DFT results

intermetallic TiV₆Mo₂ in C2/m was studied in r2SCAN meta-GGA, where its resistivity–mean free path product along the worst axis equals 16.7 ×10⁻¹⁶ Ω m².
Y₂ScRhGa₃Si₂ in Amm2 was studied in r2SCAN meta-GGA, where its resistivity–mean free path product along the worst axis equals 38.4 ×10⁻¹⁶ Ω m².
Within r²SCAN+rVV10, Cu₂PdTe₆ (copper palladium telluride) in P3̄1m is found to have a resistivity–mean free path product along the worst axis of 13.8 ×10⁻¹⁶ Ω m².
intermetallic ZrPdIn₅ in P4/mmm was studied in r2SCAN meta-GGA, where its resistivity–mean free path product along the worst axis equals 27.5 ×10⁻¹⁶ Ω m².
PdAg4Zn15 in P4/mmm was studied in r2SCAN meta-GGA, where its resistivity–mean free path product along the worst axis equals 10.8 ×10⁻¹⁶ Ω m².
Within r2SCAN meta-GGA, SrRhZnGe₂ (strontium rhodium zinc germanide) in I4̄m2 is found to have a resistivity–mean free path product along the worst axis of 15.8 ×10⁻¹⁶ Ω m².
intermetallic Ca₅Pd₄In in P4/mmm was studied in r2SCAN meta-GGA, where its resistivity–mean free path product along the worst axis equals 19.4 ×10⁻¹⁶ Ω m².
Within r2SCAN meta-GGA, Mg₂Pt₉Sb (magnesium platinum antimonide) in P4/mmm is found to have a resistivity–mean free path product along the worst axis of 24.2 ×10⁻¹⁶ Ω m².
Within r2SCAN meta-GGA, WC-type NbN in P-6m2 is found to have a resistivity–mean free path product along the worst axis of 117 ×10⁻¹⁶ Ω m².
MnRhGe (manganese rhodium germanide) in P6̄2m was studied in r2SCAN meta-GGA, where its resistivity–mean free path product along the worst axis equals 40.3 ×10⁻¹⁶ Ω m² and its transport spin polarisation equals -14 %.
Within r2SCAN meta-GGA, intermetallic Sc₆Ir₅In in Immm is found to have a resistivity–mean free path product along the worst axis of 46.3 ×10⁻¹⁶ Ω m².
intermetallic YHf₂Ru₃ in P4/mmm was studied in r2SCAN meta-GGA, where its resistivity–mean free path product along the worst axis equals 15.5 ×10⁻¹⁶ Ω m².
Within r2SCAN meta-GGA, ScMgZr₂C (scandium magnesium zirconium carbide) in P4/mmm is found to have a resistivity–mean free path product along the worst axis of 23.6 ×10⁻¹⁶ Ω m².
intermetallic Tl₃Pb₄ in I4/mmm was studied in r2SCAN meta-GGA, where its resistivity–mean free path product along the worst axis equals 17.0 ×10⁻¹⁶ Ω m².
intermetallic Y₂Au₃Al₆ in P6̄2m was studied in r2SCAN meta-GGA, where its resistivity–mean free path product along the worst axis equals 26.3 ×10⁻¹⁶ Ω m².
Within r2SCAN meta-GGA, intermetallic La₈NiSn₂ in C2/m is found to have a resistivity–mean free path product along the worst axis of 51.5 ×10⁻¹⁶ Ω m².
Mg₃RuO₆ (magnesium ruthenium oxide) in R3̄ was studied in r2SCAN meta-GGA, where its resistivity–mean free path product along the worst axis equals 52.5 ×10⁻¹⁶ Ω m² and its transport spin polarisation equals 100 %.
Ca₂Mn₂Ge₂N in C2/m was studied in r2SCAN meta-GGA, where its resistivity–mean free path product along the worst axis equals 84.6 ×10⁻¹⁶ Ω m².
La₂MnNi₄Ge₃ (lanthanum manganese nickel germanide) in P4̄m2 was studied in r2SCAN meta-GGA, where its resistivity–mean free path product along the worst axis equals 58.9 ×10⁻¹⁶ Ω m².
Within r2SCAN meta-GGA, intermetallic Y₃Mg₂Zr₂ in Cmmm is found to have a resistivity–mean free path product along the worst axis of 30.7 ×10⁻¹⁶ Ω m².
Within r2SCAN meta-GGA, intermetallic Pd₁₃Ag₃ in Amm2 is found to have a resistivity–mean free path product along the worst axis of 11.2 ×10⁻¹⁶ Ω m² and a transport spin polarisation of 26 %.
Within r2SCAN meta-GGA, Hf₃RhSi₃ (hafnium rhodium silicide) in Cmcm is found to have a resistivity–mean free path product along the worst axis of 49.4 ×10⁻¹⁶ Ω m².
intermetallic La₂Ag₂In in P4/mbm was studied in r2SCAN meta-GGA, where its resistivity–mean free path product along the worst axis equals 22.3 ×10⁻¹⁶ Ω m².
Within r2SCAN meta-GGA, intermetallic ScHfAg in C2/m is found to have a resistivity–mean free path product along the worst axis of 26.5 ×10⁻¹⁶ Ω m².